Calculated properties

Compound, Case, Functional, Remark, Total energy of the corresponding bulk phase relative to the bulk m-phase (P21/c) [meV per cation]
"t-ZrO2 (001) slab in vacuum (P42/nmc, 2 cation layers)", "indexed on a 3.6 × 3.6 × 5.2 Å cell, with 2 × (O replaced by 2 F) on each face per 26 Å² cell", HSE06 on r²SCAN+rVV10 geometries, not checked against measurements, 95.3